Computed values

compound	space group	case	functional	remark	result
nevskite (BiSe)	-	uniaxially strained by +1.5% along [1-100], zero transverse strain	r2SCAN+D3(BJ)	-	energy relative to the unstrained cell 1.476 meV/atom; uniaxial stress, positive in tension 1.129 GPa
Fe4Ni3	I4/mmm, No. 139	-1.2% strain applied along the [001] axis	EAM (force field)	doubtful: it relaxed to a cell whose proportions differ from the given one's by over 8%	energy relative to the unstrained cell 0.302 meV/atom; uniaxial stress, positive in tension -0.682 GPa
HfTiRh6In4	Amm2, No. 38	ε_biax = +2% in the (001) plane, all other strains zero	PET-MAD-S 1.6 (machine-learned potential)	doubtful: it relaxed to a cell whose proportions differ from the given one's by over 8%	energy relative to the unstrained cell 13.67 meV/atom; mean in-plane stress, positive in tension 6.395 GPa
Pd3NiSn2Sb6	R-3, No. 148	under biaxial strain of +1% in the (10-10) plane	PET-MAD-S 1.6 (machine-learned potential)	-	energy relative to the unstrained cell 1.545 meV/atom; mean in-plane stress, positive in tension 1.072 GPa
IrSiP	Pmn21	+1.5% biaxial strain in the (010) plane, other dimensions held	DFT-r2SCAN	-	energy relative to the unstrained cell 9.288 meV/atom; mean in-plane stress, positive in tension 6.360 GPa
HfZrN2	C2/m, No. 12	under biaxial strain of -1% in the (001) plane	PET-OMAD-S (machine-learned potential)	-	energy relative to the unstrained cell 3.315 meV/atom; mean in-plane stress, positive in tension -4.607 GPa
CdSn4Se5	I4/m	+1.5% biaxial strain in the (001) plane, other dimensions held	rMS-RPBEl	doubtful: the cells may differ in a second way, such as a distortion that only some of them made, so their differences needn't come from the stated change	energy relative to the unstrained cell 5.003 meV/atom; mean in-plane stress, positive in tension 1.823 GPa
A15 Mo3Al	Pm-3n	+1% uniaxial strain along [111]	EAM (force field)	-	energy relative to the unstrained cell 1.163 meV/atom; uniaxial stress, positive in tension 2.280 GPa
Ge5Se7	C2/m, No. 12	+1% strain applied along the [100] axis	DFT-r2SCAN	-	energy relative to the unstrained cell 0.272 meV/atom; uniaxial stress, positive in tension 0.389 GPa
Sn7S6Se	R-3, No. 148	under biaxial strain of +0.75% in the (11-20) plane	DFT-PBEsol	-	energy relative to the unstrained cell 0.776 meV/atom; mean in-plane stress, positive in tension 0.718 GPa
YScInN3	Imm2, No. 44	+0.75% strain applied along the [001] axis	DFT-PBEsol	-	energy relative to the unstrained cell 0.573 meV/atom; uniaxial stress, positive in tension 2.065 GPa
Hg8SeTe7	Pmm2, No. 25	under biaxial strain of -2.4% in the (001) plane	DFT-r2SCAN	-	energy relative to the unstrained cell 4.780 meV/atom; mean in-plane stress, positive in tension -0.943 GPa
CdAs2	I4_122, No. 98	under biaxial strain of +0.8% in the (100) plane	DFT-r2SCAN	-	energy relative to the unstrained cell 0.492 meV/atom; mean in-plane stress, positive in tension 0.449 GPa
Sr3MoO6	C2/m	-1.5% uniaxial strain along [010]	DFT-PBEsol	-	energy relative to the unstrained cell 1.320 meV/atom; uniaxial stress, positive in tension -1.816 GPa
CdHgZn2Te4	Cm	+1% biaxial strain in the (001) plane, other dimensions held	Stillinger-Weber (force field)	-	energy relative to the unstrained cell 2.054 meV/atom; mean in-plane stress, positive in tension 1.041 GPa
C22H14N2O2S	C2/c, No. 15	under biaxial strain of -0.8% in the (100) plane	r2SCAN+D4	-	energy relative to the unstrained cell 0.073 meV/atom; mean in-plane stress, positive in tension -0.157 GPa
PbSnO3	C2/m, No. 12	under biaxial strain of -1.5% in the (001) plane	r2SCAN+rVV10	-	energy relative to the unstrained cell 5.322 meV/atom; mean in-plane stress, positive in tension -3.576 GPa
orthorhombic Ti3Sn	-	[100], [010] shear strain component = +2.25%	PET-MAD-S 1.6 (machine-learned potential)	doubtful: this method may have relaxed the cell to another structure than the given one	energy relative to the unstrained cell 0.147 meV/atom; shear stress -0.011 GPa
Sn3S3Se2Te	P3m1, No. 156	under biaxial strain of +1.6% in the (0001) plane	rev-vdW-DF2	-	energy relative to the unstrained cell 4.177 meV/atom; mean in-plane stress, positive in tension 1.632 GPa
ZrTiS4	P2/m, No. 10	ε_biax = +3% in the (100) plane, all other strains zero	rev-vdW-DF2	-	energy relative to the unstrained cell 18.31 meV/atom; mean in-plane stress, positive in tension 4.462 GPa
MgCd3Zn2S6	P3m1, No. 156	under biaxial strain of -2% in the (11-20) plane	PET-MAD-S 1.6 (machine-learned potential)	-	energy relative to the unstrained cell 5.051 meV/atom; mean in-plane stress, positive in tension -1.744 GPa
Hf3FeIr2	P4/mmm, No. 123	under biaxial strain of +2.4% in the (001) plane	PET-OMat-S (machine-learned potential)	-	energy relative to the unstrained cell 11.78 meV/atom; mean in-plane stress, positive in tension 5.098 GPa
Fe2Pd5	C2/c, No. 15	-2.4% strain applied along the [010] axis	MACE-MPA-0 (machine-learned potential)	-	energy relative to the unstrained cell 4.119 meV/atom; uniaxial stress, positive in tension -3.665 GPa
CaInAlSe4	I-4, No. 82	ε_biax = +2% in the (100) plane, all other strains zero	DFT-PBEsol	-	energy relative to the unstrained cell 3.510 meV/atom; mean in-plane stress, positive in tension 1.028 GPa
Ga5N4Sb	R3m	+1% biaxial strain in the (0001) plane	GFN1-xTB (tight binding)	-	energy relative to the unstrained cell 1.755 meV/atom; mean in-plane stress, positive in tension 1.806 GPa
Pb5STe4	R-3m, No. 166	ε_biax = +2.25% in the (11-20) plane, all other strains zero	PET-OMat-S (machine-learned potential)	-	energy relative to the unstrained cell 9.139 meV/atom; mean in-plane stress, positive in tension 1.825 GPa
Li2MgBr4	Cmmm, No. 65	-0.8% strain applied along the [010] axis	DFT (LDA)	-	energy relative to the unstrained cell 0.196 meV/atom; uniaxial stress, positive in tension -0.335 GPa
V5Se4	I4/m, No. 87	under biaxial strain of +1.5% in the (001) plane	DFT-r2SCAN	-	energy relative to the unstrained cell 4.967 meV/atom; mean in-plane stress, positive in tension 3.477 GPa
CaNi3Si2	P6/mmm, No. 191	under biaxial strain of -1% in the (10-10) plane	PET-OMat-S (machine-learned potential)	-	energy relative to the unstrained cell 2.281 meV/atom; mean in-plane stress, positive in tension -2.628 GPa
Ce2HfO6	P-3m1	-3% uniaxial strain along [0001]	SevenNet-0+D3(BJ) (machine-learned potential)	-	energy relative to the unstrained cell 6.175 meV/atom; uniaxial stress, positive in tension -5.291 GPa
MnFe4Co4Ni	P4mm, No. 99	uniaxially strained by +3% along [110], zero transverse strain	MEAM (force field)	-	energy relative to the unstrained cell 7.123 meV/atom; uniaxial stress, positive in tension 6.458 GPa
CaCuZn2Se4	I-42m, No. 121	+1.2% strain applied along the [110] axis	PET-MAD-S 1.6 (machine-learned potential)	-	energy relative to the unstrained cell 0.309 meV/atom; uniaxial stress, positive in tension 0.354 GPa